baddeleyite-type hafnium oxide, technetium substituting for hafnium, M_tot = 1 μ_B at q = +2, M_tot = 2 μ_B at q = +1; r2SCAN (remark: this method missed its lab check); (+/2+) double donor level above the valence band: 0.56 eV; (+/2+) double donor level below the conduction band: 4.02 eV
4H-silicon carbide, interstitial platinum atom, most stable geometry for each charge state; HSE06 (remark: not checked against measurements); (0/+) donor level above the valence band: 1.07 eV; dε(+1/0)/dP, referenced to the VBM: 4 meV/GPa; d[E_C − ε(+1/0)]/dP: -1 meV/GPa